Calculated properties

ωB97X-D3(BJ) predicts that gaseous PH(NEtMe)2⁺ (doublet, cation of: bis(ethylmethylamino)phosphine) has a lowest Hirshfeld spin population on one ethylmethylamido ligand of 0.09 and a highest Hirshfeld spin population on one ethylmethylamido ligand of 0.45.